low-cristobalite SiO2(101) (single-silanol coverage: 4.9 nm⁻²), band of the O-H stretch of OH bonded to Si (2 modes per cell) at the reacting site before the step O-H* + SiH2I2 → O-SiH2I* + HI, 1.6 nm² cell; r²SCAN+rVV10 (remark: not checked against measurements); per-cell infrared absorption intensity for light polarized normal to the surface: 8.9 km/mol
Si(110) with adsorbed H covering the rest of the surface, band of the bend of SiH bonded to three Si (4 modes per cell) at the reacting site before the step Cl* + H* → HCl(g) (at two bonded surface atoms (Si-Cl and Ge-H)), 1.3 nm² cell; PBEsol (remark: not checked against measurements; rough, from few k-points); in-plane IR intensity per cell (x + y): 960 km/mol